* reaction WOF4(g) + SiH2Cl2(g) → WO(SiHCl2)F3(g) + HF(g): transition-state theory with Eckart tunneling on ωB97M-V//ωB97X-D3(BJ) (ωB97X-V for some structures) (remark: not checked against measurements) log10 of the rate constant in cm³ molecule⁻¹ s⁻¹ (100 °C, high-pressure limit) -43.0, log10 of the rate constant in cm³ molecule⁻¹ s⁻¹ (200 °C, high-pressure limit) -36.9, log10 of the rate constant in cm³ molecule⁻¹ s⁻¹ (300 °C, high-pressure limit) -33.0, log10 of the rate constant in cm³ molecule⁻¹ s⁻¹ (400 °C, high-pressure limit) -30.1
* protolytic ligand exchange Ta(N(CH3)2)5 + N2H4 → Ta(N(CH3)2)4(NH2NH) + HN(CH3)2 in the gas phase: transition-state theory with Eckart tunneling on PBE0-D3(BJ)//ωB97X-D3(BJ) (remark: the same calculation in ωB97M-V missed its lab check on rates) log10 of the rate constant in cm³ molecule⁻¹ s⁻¹ (100 °C, high-pressure limit) -18.5, log10 of the rate constant in cm³ molecule⁻¹ s⁻¹ (200 °C, high-pressure limit) -17.9, log10 of the rate constant in cm³ molecule⁻¹ s⁻¹ (300 °C, high-pressure limit) -17.4, log10 of the rate constant in cm³ molecule⁻¹ s⁻¹ (400 °C, high-pressure limit) -17.1
* homogeneous gas reaction in which BHCl2 and SiH4 swap ligands to yield BH2Cl and SiH3Cl: transition-state theory with Eckart tunneling on ωB97M-V//ωB97X-D3(BJ) (remark: not checked against measurements) log10 of the rate constant in cm³ molecule⁻¹ s⁻¹ (100 °C, high-pressure limit) -25.2, log10 of the rate constant in cm³ molecule⁻¹ s⁻¹ (200 °C, high-pressure limit) -22.7, log10 of the rate constant in cm³ molecule⁻¹ s⁻¹ (300 °C, high-pressure limit) -21.0, log10 of the rate constant in cm³ molecule⁻¹ s⁻¹ (400 °C, high-pressure limit) -19.7
* gas-phase reaction between Nb(CH3)3Cl2 and atomic O yielding Nb(CH2)(CH3)2Cl2 and OH by abstraction: transition-state theory with Eckart tunneling on CCSD(T)//ωB97X-D3(BJ) (remark: not checked against measurements; the pair may be trapped as a complex; its basis overbinds saddles with such heavy atoms, so the barrier is probably too low) log10 of the rate constant in cm³ molecule⁻¹ s⁻¹ (100 °C, high-pressure limit) -14.5, log10 of the rate constant in cm³ molecule⁻¹ s⁻¹ (200 °C, high-pressure limit) -13.8, log10 of the rate constant in cm³ molecule⁻¹ s⁻¹ (300 °C, high-pressure limit) -13.3, log10 of the rate constant in cm³ molecule⁻¹ s⁻¹ (400 °C, high-pressure limit) -12.9
* the gas-phase silylation NiCp(NO) + SiH4 → Ni(SiH3)(NO) + CpH: transition-state theory with Eckart tunneling on PW6B95-D3(BJ)//ωB97X-D3(BJ) (remark: not checked against measurements; spin-contaminated) log10 of the rate constant in cm³ molecule⁻¹ s⁻¹ (100 °C, high-pressure limit) -34.7, log10 of the rate constant in cm³ molecule⁻¹ s⁻¹ (200 °C, high-pressure limit) -29.8, log10 of the rate constant in cm³ molecule⁻¹ s⁻¹ (300 °C, high-pressure limit) -26.5, log10 of the rate constant in cm³ molecule⁻¹ s⁻¹ (400 °C, high-pressure limit) -24.2
* reaction of Sn(CH3)4 with PH3 to form Sn(CH3)3(PH2) and CH4 in the gas phase: transition-state theory with Eckart tunneling on r2SCAN-D4//ωB97X-D3(BJ) (remark: the same calculation in ωB97M-V missed its lab check on rates) log10 of the rate constant in cm³ molecule⁻¹ s⁻¹ (100 °C, high-pressure limit) -41.1, log10 of the rate constant in cm³ molecule⁻¹ s⁻¹ (200 °C, high-pressure limit) -35.2, log10 of the rate constant in cm³ molecule⁻¹ s⁻¹ (300 °C, high-pressure limit) -31.3, log10 of the rate constant in cm³ molecule⁻¹ s⁻¹ (400 °C, high-pressure limit) -28.4
* the gas-phase addition MoO2Br2 + H2S → MoO(OH)(SH)Br2: transition-state theory with Eckart tunneling on PBE0-D3(BJ)//ωB97X-D3(BJ) (remark: not checked against measurements; may be far slower at low pressure) log10 of the rate constant in cm³ molecule⁻¹ s⁻¹ (100 °C, high-pressure limit) -23.4, log10 of the rate constant in cm³ molecule⁻¹ s⁻¹ (200 °C, high-pressure limit) -21.5, log10 of the rate constant in cm³ molecule⁻¹ s⁻¹ (300 °C, high-pressure limit) -20.1, log10 of the rate constant in cm³ molecule⁻¹ s⁻¹ (400 °C, high-pressure limit) -19.1
* reaction of SiI2(CH3)2 with HI to form SiI3CH3 and CH4 in the gas phase: transition-state theory with Eckart tunneling on PW6B95-D3(BJ)//ωB97X-D3(BJ) (remark: the same calculation in ωB97M-V missed its lab check on rates) log10 of the rate constant in cm³ molecule⁻¹ s⁻¹ (100 °C, high-pressure limit) -38.6, log10 of the rate constant in cm³ molecule⁻¹ s⁻¹ (200 °C, high-pressure limit) -33.3, log10 of the rate constant in cm³ molecule⁻¹ s⁻¹ (300 °C, high-pressure limit) -29.8, log10 of the rate constant in cm³ molecule⁻¹ s⁻¹ (400 °C, high-pressure limit) -27.4
* homogeneous gas reaction in which Al(C2H5)3 and SiCl(CH3)3 swap ligands to yield Al(C2H5)2Cl and Si(CH2CH3)(CH3)3: transition-state theory with Eckart tunneling on r2SCAN-D4//ωB97X-D3(BJ) (remark: not checked against measurements) log10 of the rate constant in cm³ molecule⁻¹ s⁻¹ (100 °C, high-pressure limit) -27.4, log10 of the rate constant in cm³ molecule⁻¹ s⁻¹ (200 °C, high-pressure limit) -25.0, log10 of the rate constant in cm³ molecule⁻¹ s⁻¹ (300 °C, high-pressure limit) -23.4, log10 of the rate constant in cm³ molecule⁻¹ s⁻¹ (400 °C, high-pressure limit) -22.3
* the gas-phase ligand exchange Cu(acac)2 + SiCl4 → Cu(acac)Cl + SiCl3OC(CH3)(CHC(CH3)(O)), acac: acetylacetonate: transition-state theory with Eckart tunneling on PBE0-D3(BJ)//ωB97X-D3(BJ) (remark: not checked against measurements) log10 of the rate constant in cm³ molecule⁻¹ s⁻¹ (100 °C, high-pressure limit) -22.2, log10 of the rate constant in cm³ molecule⁻¹ s⁻¹ (200 °C, high-pressure limit) -20.8, log10 of the rate constant in cm³ molecule⁻¹ s⁻¹ (300 °C, high-pressure limit) -19.9, log10 of the rate constant in cm³ molecule⁻¹ s⁻¹ (400 °C, high-pressure limit) -19.2
* oxidative addition Mo(CO)5(g) + HBr(g) → MoHBr(CO)5(g): transition-state theory with Eckart tunneling on PBE0-D3(BJ)//ωB97X-D3(BJ) (remark: the same calculation in ωB97M-V missed its lab check on rates; part of the path wasn't followed, so the barrier may be higher; overstated, as the saddle lies below the reactants; may be far slower at low pressure) log10 of the rate constant in cm³ molecule⁻¹ s⁻¹ (100 °C, high-pressure limit) -9.6, log10 of the rate constant in cm³ molecule⁻¹ s⁻¹ (200 °C, high-pressure limit) -9.6, log10 of the rate constant in cm³ molecule⁻¹ s⁻¹ (300 °C, high-pressure limit) -9.9, log10 of the rate constant in cm³ molecule⁻¹ s⁻¹ (400 °C, high-pressure limit) -10.2
* homogeneous gas reaction in which Ti(CH3)Cl3 and SiH(CH3)3 swap ligands to yield TiHCl3 and Si(CH3)4: transition-state theory with Eckart tunneling on ωB97M-V//ωB97X-D3(BJ) (remark: not checked against measurements) log10 of the rate constant in cm³ molecule⁻¹ s⁻¹ (100 °C, high-pressure limit) -33.3, log10 of the rate constant in cm³ molecule⁻¹ s⁻¹ (200 °C, high-pressure limit) -29.7, log10 of the rate constant in cm³ molecule⁻¹ s⁻¹ (300 °C, high-pressure limit) -27.2, log10 of the rate constant in cm³ molecule⁻¹ s⁻¹ (400 °C, high-pressure limit) -25.5
* gas-phase ligand exchange GaF3 + Si(CH3)3(N(CH3)2) → Ga(N(CH3)2)F2 + SiF(CH3)3: transition-state theory with Eckart tunneling on PW6B95-D3(BJ)//ωB97X-D3(BJ) (remark: not checked against measurements; overstated, as the saddle lies below the reactants) log10 of the rate constant in cm³ molecule⁻¹ s⁻¹ (100 °C, high-pressure limit) -9.5, log10 of the rate constant in cm³ molecule⁻¹ s⁻¹ (200 °C, high-pressure limit) -9.6, log10 of the rate constant in cm³ molecule⁻¹ s⁻¹ (300 °C, high-pressure limit) -10.1, log10 of the rate constant in cm³ molecule⁻¹ s⁻¹ (400 °C, high-pressure limit) -10.8
* gas-phase reaction of (η5-C5H5)In with CH3CH2OH to form In(CH3CH2O) and C5H6: transition-state theory with Eckart tunneling on ωB97M-V//ωB97X-D3(BJ) (remark: this method missed its lab check on rates) log10 of the rate constant in cm³ molecule⁻¹ s⁻¹ (100 °C, high-pressure limit) -22.9, log10 of the rate constant in cm³ molecule⁻¹ s⁻¹ (200 °C, high-pressure limit) -21.0, log10 of the rate constant in cm³ molecule⁻¹ s⁻¹ (300 °C, high-pressure limit) -19.8, log10 of the rate constant in cm³ molecule⁻¹ s⁻¹ (400 °C, high-pressure limit) -18.9
* homogeneous gas reaction in which AlF3 and SiH(CH3)3 swap ligands to yield AlHF2 and SiF(CH3)3: transition-state theory with Eckart tunneling on r2SCAN-D4//ωB97X-D3(BJ) (remark: not checked against measurements) log10 of the rate constant in cm³ molecule⁻¹ s⁻¹ (100 °C, high-pressure limit) -14.8, log10 of the rate constant in cm³ molecule⁻¹ s⁻¹ (200 °C, high-pressure limit) -14.7, log10 of the rate constant in cm³ molecule⁻¹ s⁻¹ (300 °C, high-pressure limit) -14.6, log10 of the rate constant in cm³ molecule⁻¹ s⁻¹ (400 °C, high-pressure limit) -14.5
* oxidative addition PtCl2(CO)(g) + H2S(g) → PtH(SH)Cl2(CO)(g): transition-state theory with Eckart tunneling on ωB97M-V//ωB97X-D3(BJ) (remark: this method missed its lab check on rates; overstated, as the saddle lies below the reactants; may be far slower at low pressure; the pair may be trapped as a complex) log10 of the rate constant in cm³ molecule⁻¹ s⁻¹ (100 °C, high-pressure limit) -11.5, log10 of the rate constant in cm³ molecule⁻¹ s⁻¹ (200 °C, high-pressure limit) -11.9, log10 of the rate constant in cm³ molecule⁻¹ s⁻¹ (300 °C, high-pressure limit) -12.1, log10 of the rate constant in cm³ molecule⁻¹ s⁻¹ (400 °C, high-pressure limit) -12.3